{"formula": "Ca2LaAlN", "sg": "P4/mmm, tetragonal", "case": "neutral La-on-Al antisite defect, 30-atom cell", "xc": "r2SCAN meta-GGA", "mean radial displacement of the defect's first coordination shell (positive outward) [Å]": 0.133, "maximum host-atom displacement [Å]": 0.195}
{"formula": "Sc3Ru2Au", "sg": "P4/mmm, tetragonal", "xc": "DFT (PBEsol)", "atomic volume [Å3/atom]": 16.8}
{"formula": "Ti2CN", "sg": "P-1, triclinic", "case": "O incorporated on the C sublattice (site 1 of 2), 1 in 6", "xc": "DFT-LDA", "electronic DOS in a window of about ±0.4 eV centered on the Fermi energy [states/eV per atom]": 0.362}
{"formula": "Sn2Ge3S2Se3", "sg": "Cm, monoclinic", "case": "Ga incorporated on the Ge sublattice (site 1 of 3), 1 in 9", "xc": "DFT-LDA", "calculated HOMO-LUMO energy gap ΔE_HL [eV]": 0.000}
{"formula": "Co2NiGa3", "sg": "P4/mmm", "case": "(110) surface, 7.9 Å film", "xc": "HSE06 hybrid DFT", "calculated energy band gap [eV]": 0.00}
{"formula": "(110) Ag4Si surface", "sg": "P-421c, tetragonal", "case": "7.7 Å film", "xc": "SCC-DFTB (tight binding)", "remark": "doubtful", "electronic DOS in a window of about ±0.2 eV centered on the Fermi energy [states/eV per atom]": 0.309}
{"formula": "Mg3PdGa2Al3", "sg": "P-62m, hexagonal", "xc": "DFT (PBEsol)", "remark": "without LO-TO splitting", "highest optical phonon frequency at Γ [1/cm]": 302}
{"formula": "Pd6Bi5AsSb2", "sg": "P1", "case": "close pair", "xc": "r2SCAN meta-GGA", "electronic DOS in a window of about ±0.4 eV centered on the Fermi energy [states/eV per atom]": 0.423}
{"formula": "Ta2Ge", "sg": "I4/mcm", "case": "(101) surface, 4.0 Å film", "xc": "DFT (PBEsol)", "electronic DOS in a window of about ±0.2 eV centered on the Fermi energy [states/eV per atom]": 0.823}
{"formula": "ordered Hf0.2Zr0.8C", "sg": "C2/m, monoclinic", "xc": "TM", "electronic DOS in a window of about ±0.4 eV centered on the Fermi energy [states/eV per atom]": 0.158}
{"formula": "Ca2Pt7CuP3", "sg": "I-4m2, tetragonal", "case": "neutral H interstitial, 26-atom cell", "xc": "AM05", "electronic DOS in a window of about ±0.4 eV centered on the Fermi energy [states/eV per atom]": 0.444}
{"formula": "(001) Ta2Nb2Mn surface", "sg": "I4/mmm, tetragonal", "case": "8.1 Å film", "xc": "TM", "vacuum work function [eV]": 4.16}
{"formula": "Cu5In", "sg": "P-62m, hexagonal", "case": "Pb incorporated on the In sublattice, 1 in 6", "xc": "DFT (PBEsol)", "electronic DOS in a window of about ±0.4 eV centered on the Fermi energy [states/eV per atom]": 0.301}
{"formula": "InGeI3", "sg": "Cmcm", "case": "(110) surface, 16.5 Å film", "xc": "vdW-DF3-opt1", "ionization energy [eV]": 5.78}
{"formula": "CaGeO3 wollastonite", "case": "Te incorporated on the Ge sublattice (site 2 of 3), 1 in 6", "xc": "r2SCAN meta-GGA", "energy of substitution [eV]": 2.92}
{"formula": "ZrV6Fe2", "sg": "C2/m, monoclinic", "xc": "HSE06 hybrid DFT", "electronic DOS in a window of about ±0.4 eV centered on the Fermi energy [states/eV per atom]": 0.608}